Computed values

r2SCAN+rVV10 gives the reaction H* + H* → H2(g) (recombinative desorption) at neighbouring atoms of two dimers in one row (Ge-H and Ge-H) on clean Si(001)-(2×1) apart from the reaction site (cell cross-section 2.36 nm² parallel to the surface) (remark: a state with two lone dangling bonds may have a lower, spin-polarized form) a ZPE correction to the reaction energy, with separated products as the final state of -0.14 eV.

r2SCAN+rVV10 gives the reaction Ga (second layer) + Si (top layer) → Ga (top layer) + Si (second layer) (direct exchange between the top two layers; the two bonded atoms swap places directly, with no adatom or vacancy to help) on 2×1-reconstructed clean Si(001) surface at +3.0% biaxial in-plane strain (cell cross-section 2.51 nm² parallel to the surface) (remark: a bare dimer is flat rather than buckled in some state; on this stretched face a flat dimer may be lower; other bonds change too) a ZPE correction to the reaction energy of 0.01 eV.

r2SCAN+rVV10 gives the reaction BH3(g) → BH2* + H* (dissociative adsorption) at the two atoms of one dimer (bare Ge and bare Ge) on clean Ge(001) 2×1 (cell cross-section 2.56 nm² parallel to the surface) (remark: other bonds change too) a difference in zero-point energy between the product and the separated reactants (product minus reactants) of 0.06 eV.

r2SCAN+rVV10 predicts that the reaction 2 As (top layer) → As2(g) + a dimer vacancy (desorption of a group V dimer) at the two atoms of one dimer (bare As and bare As) on clean Ge(001)-(2×1) surface with As as the topmost atomic layer (cell cross-section 2.56 nm² parallel to the surface) (remark: for the first to leave a perfect terrace) has a ZPE correction to the reaction energy, with separated products as the final state of -0.06 eV.

r2SCAN+rVV10 predicts that the reaction Br* + H* → HBr(g) (recombinative desorption) at an atom of a step's edge and the lower terrace's nearest (C-Br and Si-H) on otherwise hydrogen-terminated 4H-SiC(0001) surface with steps one bilayer high (cell cross-section 2.62 nm² parallel to the surface) (remark: a state with two lone dangling bonds may have a lower, spin-polarized form) has a ZPE correction to the reaction energy, with separated products as the final state of -0.13 eV.

r2SCAN+rVV10 predicts that the reaction NH3(g) → NH2* + H* (dissociative adsorption) at neighbouring atoms of two dimers in one row (bare Si and bare Si) on clean Si(001)-2×1 (2.36 nm² cell) (remark: the path was followed in a higher electronic state) has a difference in zero-point energy between the product and the separated reactants (product minus reactants) of -0.01 eV.

r2SCAN+rVV10 gives the reaction NH2* → NH* + H* (decomposition of an adsorbed fragment; the group's H moves to a surface N atom that is three or more bonds from its site, and its N atom bonds to a surface Al atom that is two bonds from its site) at two bonded surface atoms (Al-NH2 and N-H) on otherwise clean AlN(10-10) (1.23 nm² cell) (remark: the initial surface has a lower form) a ZPE correction to the reaction energy of 0.00 eV.

r2SCAN+rVV10 predicts that the etch step (*O)3Hf(OH) + HCl(g) → (*O)3HfCl + H2O(g) (HCl replacing OH; Hf in place of the reacting Si atom) on hydroxylated (101) face of α-cristobalite (SiO2) bearing 4.9 Q³ silanols per nm² (computational cell spanning 1.63 nm² in the surface plane) has a zero-point vibrational energy (ZPVE) correction to the reaction energy, with reactants and products at infinite separation of 0.07 eV.

r2SCAN+rVV10 gives the reaction Ti-O + H2O → Ti-OH + H-O of one molecule with one Ti-O bond in TiO2 with an amorphous structure (bond selected as typical, Ti–O distance 2.02 Å, first shell of 6 O for the attacked Ti and 3 Ti for the leaving O, Ti–O–Ti angles involving the bond 101°, 138°) (remark: a learned potential made the glass; other bonds change too; the attacked bond doesn't fully break) a zero-point energy correction to the reaction energy (relative to the free gas and the empty glass) of 0.12 eV.

r2SCAN+rVV10 gives the ligand transfer F* + HCl → Cl* + HF, which hands Cl to a top Hf atom (originally bonded to 5 F and 3 O) on fluorinated monoclinic HfO2(-111), with 18.3 F per nm² (1.31 nm² cell) (remark: the ligand ends on another atom; the starting site has a lower form; the surface is metastable, as it has a lower form) a ZPE(separated products) − ZPE(separated reactants) of 0.04 eV.

r2SCAN+rVV10 gives the ligand transfer F* + Ga(CH3)3 → CH3* + GaF(CH3)2, which hands CH3 to a top Ga atom (originally bonded to 3 F and 2 O) on fluorinated β-Ga2O3(010), with 11.6 F per nm² (1.37 nm² cell) (remark: the product has a lower form; the surface is metastable, as it has a lower form) a ZPE(separated products) − ZPE(separated reactants) of 0.02 eV.

r2SCAN+rVV10 gives the reaction Cl* + H* → HCl(g) (recombinative desorption) at an adatom and the nearest rest atom (N-H and Ga-Cl) on otherwise H-capped (2×2) GaN(0001) bearing adatoms of nitrogen (cell cross-section 1.05 nm² parallel to the surface) a ZPE correction to the reaction energy, with separated products as the final state of -0.16 eV.

r2SCAN+rVV10 predicts that the etch step *IrCl2 + *Cl → IrCl3(g) (the Ir is an adatom, and takes Cl from the terrace) on Ir(111) with 1.0×10¹⁴ Cl/cm² on its terrace (simulation cell with a 1.02 nm² cross-section parallel to the surface) (remark: other bonds change too; the initial surface has a lower form; the open-shell product is less sure) has a ZPE correction to ΔE_r to the separated products of -0.02 eV.

r2SCAN+rVV10 predicts that the reaction Si-O + HF → Si-F + H-O of one molecule with one Si-O bond in Zn2SiO4 with an amorphous structure (at one 1.6 Å bond between the attacked Si (bonded to 4 O) and the leaving O (bonded to 1 Si and 1 Zn, bond angle 109°), selected for its low transition state) (remark: a learned potential made the glass; other bonds change too) has a zero-point energy correction to the reaction energy (relative to the free gas and the empty glass) of 0.13 eV.

r2SCAN+rVV10 gives the etch step *ReBr2 + *Br → ReBr3(g) (the Re is an adatom, and takes Br from the terrace) on Re(0001) with 1.0×10¹⁴ Br/cm² on its terrace (simulation cell with a 1.05 nm² cross-section parallel to the surface) (remark: the initial surface has a lower form; the open-shell product is less sure) a ZPE correction to ΔE_r to the separated products of -0.03 eV.

r2SCAN+rVV10 gives the etch step (*N)Si(OH)3 + H2O(g) → *NH + Si(OH)4(g) (H2O breaking the last Si-N back bond; once the site has reacted with 2 H2O) on non-crystalline Si3N4 with surface concentrations [NH2] = 4.3 nm⁻² and [NH] = 4.3 nm⁻² (initial d(Si-O) = 1.62, 1.64, 1.64 Å and d(Si-N) = 1.75 Å at the reacting Si, 1.75 Å bond broken, cell area 1.16 nm²) (remark: its edge-sharing tetrahedra may be unusually reactive; one patch of a glass that a learned potential made; one site of one small amorphous model; the surface is metastable, as it has a lower form) a zero-point vibrational energy (ZPVE) correction to the reaction energy, with reactants and products at infinite separation of 0.02 eV.

r2SCAN+rVV10 gives the etch step HF(g) → F (on 1 Ir) + H (on 1 O) (HF splitting its H-F bond, starting over Ir and O) on bare IrO2(110) surface (simulation cell with a 1.20 nm² cross-section parallel to the surface) a reaction ZPE change, ΔZPE_rxn (product minus separated reactants) of 0.15 eV.

r2SCAN+rVV10 gives the reaction Y-O + HF → Y-F + H-O of one molecule with one Y-O bond in Y2O3 with an amorphous structure (one representative bond of length 2.25 Å between the attacked Y (bound to 6 O) and the departing O (bound to 4 Y, at 97°, 100° and 149° to the bond)) (remark: a learned potential made the glass; other bonds change too; the molecule falls apart with no barrier; the attacked bond doesn't fully break) a zero-point energy correction to the reaction energy (relative to the free gas and the empty glass) of 0.11 eV.

r2SCAN+rVV10 predicts that the reaction WCl4* → WCl3* + Cl* (further dissociation; following WCl5 → WCl4* + Cl*; the grafted W is bonded to four W of the surface) on clean W(110) (cell cross-section 1.13 nm² parallel to the surface) (remark: other bonds change too) has a ZPE correction to the reaction energy of 0.01 eV.

r2SCAN+rVV10 predicts that the reaction P-O + H2O → P-OH + H-O of one molecule with one P-O bond in borophosphosilicate glass (Si28B6P4O75, B:P:Si = 3:2:14) (P–O scission at a site chosen as representative, 1.56 Å bond, target P bound to 4 O, leaving-group O shared by 1 P and 1 Si with a bridging angle of 151°) (remark: the glass is a bond-switching model) has a zero-point energy correction to the reaction energy (relative to the free gas and the empty glass) of 0.10 eV.

r2SCAN+rVV10 predicts that the etch step CCl4(g) → CCl3 (near the surface, with no covalent bond to it) + Cl (on 1 Al) (CCl4 breaking its C-Cl bond) on bare Al(111) (1.10 nm² cell) (remark: the path was followed in a higher electronic state) has a reaction ZPE change, ΔZPE_rxn (product minus separated reactants) of -0.03 eV.